Calculated properties

[DFT-PBEsol] In2AlGaO6 (space group R3), Zn substituting for In (site 2 of 2), 12.5% Zn: net magnetic moment of the simulation cell (spin only) = 0.978 Bohr magnetons, largest single-site spin moment (m_max) = 0.084 Bohr magnetons
[DFT-PBEsol] ordered Sn0.25Ge0.25Si0.5O2 (space group Cmmm), neutral Si vacancy, 24-atom cell: net magnetic moment of the simulation cell (spin only) = 3.957 Bohr magnetons, largest single-site spin moment (m_max) = 0.507 Bohr magnetons
[DFT-PBE] β-Ge3N4 (space group P6_3/m), neutral Ge interstitial, 28-atom cell (remark: doubtful: the moment doesn't fit the electron count, so bands are partly filled on this k-mesh): net magnetic moment of the simulation cell (spin only) = 0.815 Bohr magnetons, largest single-site spin moment (m_max) = 0.268 Bohr magnetons
[DFT-PBE] Ge5SiN8 (space group I-4), neutral N vacancy (next to 2 Ge and 1 Si), 28-atom cell (remark: doubtful: the moment doesn't fit the electron count, so bands are partly filled on this k-mesh): net magnetic moment of the simulation cell (spin only) = 0.560 Bohr magnetons, largest single-site spin moment (m_max) = 0.075 Bohr magnetons
[DFT-PBEsol] ordered Sn0.5Si0.5O2 (space group I4_1/amd), neutral Sn vacancy, 36-atom cell: net magnetic moment of the simulation cell (spin only) = 4 Bohr magnetons, largest single-site spin moment (m_max) = 0.427 Bohr magnetons
[DFT-PBEsol] HfTiO4 (space group Pmn21), Sb substituting for Ti, 1 in 4: net magnetic moment of the simulation cell (spin only) = 1 Bohr magnetons, largest single-site spin moment (m_max) = 0.142 Bohr magnetons
[MS2] BiLiCl6 (space group R-3), Zn substituting for Li, 1 in 4: net magnetic moment of the simulation cell (spin only) = 0.986 Bohr magnetons, largest single-site spin moment (m_max) = 0.044 Bohr magnetons
[DFT-r2SCAN] SnTiBa2O6 (space group Amm2), neutral Sn vacancy, 40-atom cell: net magnetic moment of the simulation cell (spin only) = 4 Bohr magnetons, largest single-site spin moment (m_max) = 0.376 Bohr magnetons
[DFT (LDA)] CrCl3 (space group P3_212), neutral Cr vacancy (site 2 of 2), 24-atom cell: net magnetic moment of the simulation cell (spin only) = 12 Bohr magnetons, largest single-site spin moment (m_max) = 2.546 Bohr magnetons
[DFT-PBEsol] HfZrO4 (space group Pc), neutral Zr vacancy, 24-atom cell (remark: doubtful): net magnetic moment of the simulation cell (spin only) = 4 Bohr magnetons, largest single-site spin moment (m_max) = 0.783 Bohr magnetons
[vdW-DF-C09] Zn2CdTe3 (space group P3m1), neutral F in an interstitial position, 24-atom cell (remark: doubtful): net magnetic moment of the simulation cell (spin only) = 0.066 Bohr magnetons, largest single-site spin moment (m_max) = 0.014 Bohr magnetons
[AM05] Pb3Se2Te (space group C2/m), Ga substituting for Pb (site 2 of 2), 1 in 15 (remark: doubtful): net magnetic moment of the simulation cell (spin only) = 0.007 Bohr magnetons, largest single-site spin moment (m_max) = 0.001 Bohr magnetons
[LAK] sinoite (Si2N2O), neutral Si vacancy, 30-atom cell: net magnetic moment of the simulation cell (spin only) = 4 Bohr magnetons, largest single-site spin moment (m_max) = 0.649 Bohr magnetons
[mBJ] SiGe3O8 (space group Immm), B substituting for Ge (site 1 of 2), 16.7% B: net magnetic moment of the simulation cell (spin only) = 1 Bohr magnetons, largest single-site spin moment (m_max) = 0.444 Bohr magnetons
[DFT-PBEsol] perovskite-type RbNbO3 (space group Amm2), neutral Rb vacancy, 30-atom cell (remark: doubtful): net magnetic moment of the simulation cell (spin only) = 0.251 Bohr magnetons, largest single-site spin moment (m_max) = 0.023 Bohr magnetons
[DFT-PBE] ordered In0.75Ga0.25As (space group Amm2), neutral As vacancy (next to 1 Ga and 3 In), 32-atom cell (remark: doubtful): net magnetic moment of the simulation cell (spin only) = 0.256 Bohr magnetons, largest single-site spin moment (m_max) = 0.026 Bohr magnetons
[revPBE] tausonite (TiSrO3), vanadium substituting for Ti, 25% V: net magnetic moment of the simulation cell (spin only) = 1 Bohr magnetons, largest single-site spin moment (m_max) = 0.797 Bohr magnetons
[DFT-PBEsol] MgLiH3 (space group R3c), neutral Mg on the Li site, 70-atom cell (remark: doubtful: the moment doesn't fit the electron count, so bands are partly filled on this k-mesh): net magnetic moment of the simulation cell (spin only) = 0.748 Bohr magnetons, largest single-site spin moment (m_max) = 0.024 Bohr magnetons
[DFT-r2SCAN] LiC (space group Immm), neutral H in an interstitial position, under -1.2% of biaxial strain in the (001) plane, 32-atom cell: net magnetic moment of the simulation cell (spin only) = 1 Bohr magnetons, largest single-site spin moment (m_max) = 0.153 Bohr magnetons
[PBE0] Sn4Ge3Si5 (space group Cm), neutral Ge vacancy (next to 3 Si and 1 Sn), 36-atom cell (remark: doubtful): net magnetic moment of the simulation cell (spin only) = 0.003 Bohr magnetons
[LAK] Ge3Si3N8 (space group C2), neutral N vacancy (site 4 of 4), 28-atom cell: net magnetic moment of the simulation cell (spin only) = 1 Bohr magnetons, largest single-site spin moment (m_max) = 0.249 Bohr magnetons
[DFT-PBE] BiCdS2Br (space group C2/m), Sb substituting for S (4-fold site), 1 in 12 (remark: doubtful: the moment doesn't fit the electron count, so bands are partly filled on this k-mesh): net magnetic moment of the simulation cell (spin only) = 0.778 Bohr magnetons, largest single-site spin moment (m_max) = 0.190 Bohr magnetons
[DFT-PBEsol] alpha-Si3N4, C substituting for N (site 4 of 4), 1 in 16: net magnetic moment of the simulation cell (spin only) = 1 Bohr magnetons, largest single-site spin moment (m_max) = 0.382 Bohr magnetons
[PBE+D3] ordered InTe0.25Se0.25S0.5 (space group P3m1), As substituting for Se, 1 in 4 (remark: doubtful: the moment doesn't fit the electron count, so bands are partly filled on this k-mesh): net magnetic moment of the simulation cell (spin only) = 0.555 Bohr magnetons, largest single-site spin moment (m_max) = 0.042 Bohr magnetons
[DFT-r2SCAN] quartz (SiO2) (space group P3_221), B substituting for Si, 1 in 9: net magnetic moment of the simulation cell (spin only) = 1 Bohr magnetons, largest single-site spin moment (m_max) = 0.215 Bohr magnetons
[PBE+D3] elpasolite (AlNaK2F6), neutral K vacancy, 40-atom cell: net magnetic moment of the simulation cell (spin only) = 0.939 Bohr magnetons, largest single-site spin moment (m_max) = 0.030 Bohr magnetons
[BLYP] monoclinic ZrO2, neutral Zr vacancy, 24-atom cell (remark: doubtful: the moment doesn't fit the electron count, so bands are partly filled on this k-mesh): net magnetic moment of the simulation cell (spin only) = 2.812 Bohr magnetons, largest single-site spin moment (m_max) = 0.599 Bohr magnetons
[DFT-r2SCAN] TaRb3O8 (space group I-42m), neutral Rb vacancy (12-fold site), 24-atom cell: net magnetic moment of the simulation cell (spin only) = 1 Bohr magnetons, largest single-site spin moment (m_max) = 0.113 Bohr magnetons
[revPBE] ordered Mg0.5Zn0.5O (space group P-4m2), neutral Mg vacancy, 32-atom cell: net magnetic moment of the simulation cell (spin only) = 2 Bohr magnetons, largest single-site spin moment (m_max) = 0.340 Bohr magnetons
[DFT-PBE] MoSe2, vanadium substituting for Mo in a sheet, 25% V (remark: doubtful: the moment doesn't fit the electron count, so bands are partly filled on this k-mesh): net magnetic moment of the simulation cell (spin only) = 0.523 Bohr magnetons, largest single-site spin moment (m_max) = 0.277 Bohr magnetons
[DFT (LDA)] 3C-SiC (space group F-43m), neutral F in an interstitial position, 54-atom cell (remark: doubtful: the moment doesn't fit the electron count, so bands are partly filled on this k-mesh): net magnetic moment of the simulation cell (spin only) = 0.670 Bohr magnetons, largest single-site spin moment (m_max) = 0.013 Bohr magnetons
[PBE+D2] Al2GaN3 (space group P6_3mc), Si substituting for Ga, 25% Si (remark: doubtful): net magnetic moment of the simulation cell (spin only) = 0.168 Bohr magnetons, largest single-site spin moment (m_max) = 0.021 Bohr magnetons